{"formula": "monoclinic HfO2", "sg": "P21/c", "case": "Sn on Hf's site next to interstitial F", "xc": "PBE0", "remark": "Sn_Hf–F_i(+1) can rearrange into a lower defect; Sn_Hf–F_i(+1) is lower with its parts further apart; Sn_Hf–F_i can rearrange into a lower defect; F_i(+1) can rearrange into a lower defect; F_i can rearrange into a lower defect", "complex binding energy (positive if bound) for Sn_Hf⁰ + F_i⁺ → (Sn_Hf–F_i)⁺ [eV]": 0.05}